DFT results

compound & space group & case & method & remark & result \\
\hline
VSiC₂ & P3m1, trigonal & -1% uniaxial strain parallel to [112̄0] & DFT-PBEsol & - & mean density of states in a window of roughly ±0.4 eV centred on EF 0.370 states/eV per atom; strain energy 1.066 meV per atom; uniaxial stress σ (positive in tension) -3.238 GPa \\
MoZr₄N₃ & P6₃/mmc, hexagonal & - & mBEEF & - & mean density of states in a window of roughly ±0.4 eV centred on EF 0.526 states/eV per atom \\
Rh₃CrCa₂ & R3̄m, rhombohedral & - & N12 & - & mean density of states in a window of roughly ±0.4 eV centred on EF 0.813 states/eV per atom; largest local magnetic moment (spin contribution) 2.000 Bohr magnetons \\
YLuCr2O8 & I-4m2 & no spin & DFT-PBEsol & - & mean density of states in a window of roughly ±0.4 eV centred on EF 0.773 states/eV per atom; energy relative to the FM-initialized state 153.9 meV per Cr atom \\
NiSb4Te7 & P-3m1 & at 6 GPa & r2SCAN+rVV10 & doubtful: the average over energy may be far from the value at the Fermi level itself, and can even change the other way & mean density of states in a window of roughly ±0.4 eV centred on EF 0.432 states/eV per atom \\
ordered Zr₀.₅Ti₀.₅N & Cm, monoclinic & - & DFT (r2SCAN) & - & mean density of states in a window of roughly ±0.4 eV centred on EF 0.391 states/eV per atom; energy difference ΔE with respect to the C2 ordered configuration -7.344 meV per atom \\
Ag₂Pt₉Cr & P4/mmm, tetragonal & non-spin-polarized & HSE03 & - & mean density of states in a window of roughly ±0.4 eV centred on EF 0.854 states/eV per atom \\
Nb₂TaHfS₈ & C2/m, monoclinic & +1% isotropic strain within the (100) plane & HSE06+D3(BJ) & - & mean density of states in a window of roughly ±0.4 eV centred on EF 0.292 states/eV per atom \\
Cu₃AgPd₂ & P4/mmm, tetragonal & - & r2SCAN+SOC & - & mean density of states in a window of roughly ±0.4 eV centred on EF 0.290 states/eV per atom \\
Bi₃In₃Se₇S & R3m, rhombohedral & +1.5% isotropic strain within the (112̄0) plane & DFT-PBEsol & - & mean density of states in a window of roughly ±0.4 eV centred on EF 0.251 states/eV per atom; strain energy 1.833 meV per atom; ⟨σ∥⟩ (tension positive) 0.703 GPa \\
Zn₃CoTi₈ & P4/mmm, tetragonal & - & DFT (r2SCAN) & - & mean density of states in a window of roughly ±0.4 eV centred on EF 0.749 states/eV per atom; spin polarization ratio near the Fermi energy 1.68 %; largest local magnetic moment (spin contribution) 1.220 Bohr magnetons \\
Hf₂Te & C2/m, monoclinic & +2% isotropic strain within the (001) plane & hybrid DFT (HSE06) & - & mean density of states in a window of roughly ±0.4 eV centred on EF 0.474 states/eV per atom; strain energy 9.843 meV per atom; ⟨σ∥⟩ (tension positive) 3.163 GPa \\
P & Pa3̄, cubic & pressurized to 6 GPa & DFT (LDA) & doubtful & mean density of states in a window of roughly ±0.4 eV centred on EF 0.329 states/eV per atom \\
Ca2LaYAl4Si4 & C2/m & - & DFT-PBEsol & - & mean density of states in a window of roughly ±0.4 eV centred on EF 0.420 states/eV per atom \\
AlGa₆AsSb₆ & R3m, rhombohedral & pressurized to 4 GPa & DFT-PBEsol & - & mean density of states in a window of roughly ±0.4 eV centred on EF 0.048 states/eV per atom \\
MnGeSe₄ & P2/m, monoclinic & non-spin-polarized & r2SCAN+rVV10 & - & mean density of states in a window of roughly ±0.4 eV centred on EF 0.905 states/eV per atom \\
ordered VS₀.₈Se₁.₂ & P3m1, trigonal & -3.6% uniaxial strain parallel to [11̄00] & rMS-RPBEl & - & mean density of states in a window of roughly ±0.4 eV centred on EF 0.610 states/eV per atom \\
Sr3Sc2ZrO9 & P-3m1 & on the lattice of Ba3Sc2ZrO9 & TM & - & mean density of states in a window of roughly ±0.4 eV centred on EF 0.739 states/eV per atom \\
HoAgRb₂F₆ & P4/mmm, tetragonal & - & DFT (r2SCAN) & - & mean density of states in a window of roughly ±0.4 eV centred on EF 0.391 states/eV per atom; spin polarization ratio near the Fermi energy -89.51 %; largest local magnetic moment (spin contribution) 3.804 Bohr magnetons \\
MoZrTi₂Se₈ & P2/m, monoclinic & - & mBEEF & - & mean density of states in a window of roughly ±0.4 eV centred on EF 0.296 states/eV per atom; spin polarization ratio near the Fermi energy 51.19 %; largest local magnetic moment (spin contribution) 1.917 Bohr magnetons \\
Sr3NbFe2S9 & P-3m1 & - & optB86b-vdW & - & mean density of states in a window of roughly ±0.4 eV centred on EF 0.583 states/eV per atom; spin polarization ratio near the Fermi energy -33.98 %; largest local magnetic moment (spin contribution) 2.480 Bohr magnetons \\
Hf2Zr2NbS10 & P3m1 & at 2 GPa & r2SCAN+rVV10 & - & mean density of states in a window of roughly ±0.4 eV centred on EF 0.200 states/eV per atom \\
NbTiSi₄ & C2/m, monoclinic & +1.5% isotropic strain within the (001) plane & DFT-PBEsol & - & mean density of states in a window of roughly ±0.4 eV centred on EF 0.433 states/eV per atom; strain energy 4.735 meV per atom; ⟨σ∥⟩ (tension positive) 3.562 GPa \\
RuUB₄ & Cmmm, orthorhombic & - & HSEsol & - & mean density of states in a window of roughly ±0.4 eV centred on EF 0.357 states/eV per atom \\
Co₃NiHf₈ & P4/mmm, tetragonal & +2.25% isotropic strain within the (001) plane & optPBE-vdW & - & mean density of states in a window of roughly ±0.4 eV centred on EF 1.018 states/eV per atom; spin polarization ratio near the Fermi energy -9.42 %; largest local magnetic moment (spin contribution) 0.717 Bohr magnetons \\
Pt₉FeMn₂ & P3̄m1, trigonal & - & PBEsol+SOC & - & mean density of states in a window of roughly ±0.4 eV centred on EF 0.851 states/eV per atom; largest local magnetic moment (spin contribution) 3.716 Bohr magnetons; largest single-atom μ_orb (magnitude) 0.052 Bohr magnetons \\
SnPdTi₆ & P3, trigonal & - & DFT-PBEsol & - & mean density of states in a window of roughly ±0.4 eV centred on EF 1.148 states/eV per atom; energy difference ΔE with respect to the Pm3̄ ordered configuration -22.36 meV per atom \\
Ni₁₄PtFe & Amm2, orthorhombic & -0.75% isotropic strain within the (100) plane & hybrid DFT (HSE06) & - & mean density of states in a window of roughly ±0.4 eV centred on EF 0.276 states/eV per atom; spin polarization ratio near the Fermi energy -18.95 %; largest local magnetic moment (spin contribution) 3.334 Bohr magnetons \\
Sn₈PdAgNi₄ & C2/m, monoclinic & under biaxial strain of -3% in the (001) plane, other dimensions fixed & HISS & - & mean density of states in a window of roughly ±0.4 eV centred on EF 0.230 states/eV per atom; strain energy 29.14 meV per atom; ⟨σ∥⟩ (tension positive) -8.815 GPa \\
Ag₂MgTeSe₄ & P2/m, monoclinic & - & hybrid DFT (HSE06) & - & mean density of states in a window of roughly ±0.4 eV centred on EF 0.134 states/eV per atom \\
Cu2Sn2Te3 & P21/c & at 1 GPa & DFT (r2SCAN) & - & mean density of states in a window of roughly ±0.4 eV centred on EF 0.261 states/eV per atom \\
ordered HfSe₁.₇₅Te₀.₂₅ & P3m1, trigonal & - & HSE06+D3(BJ) & - & mean density of states in a window of roughly ±0.4 eV centred on EF 0.122 states/eV per atom \\